## Fe(110) coating on CaZrO3(001)
r²SCAN+rVV10 results
spacing: 1.49 Å

## Sb(0001) coating on LaGaO3(120)
r²SCAN+rVV10 results
spacing: 1.98 Å